Computed values

antiperovskite NiFe₃N, at 1.5 gigapascals | PBEsol | DOS at E_F 1.276 states/eV per atom | spin polarization near the Fermi level -28.32 % | largest local spin magnetic moment μ_spin 2.193 Bohr magnetons
AuLiSb (F4̄3m, #216), +3% [110] uniaxial strain, lateral dimensions fixed | LDA | DOS at E_F 0.412 states/eV per atom | ⟨v_F⟩ 8.065 10⁵ m/s | E_strained − E_unstrained 4.793 meV per atom | uniaxial stress (tension positive) 2.461 GPa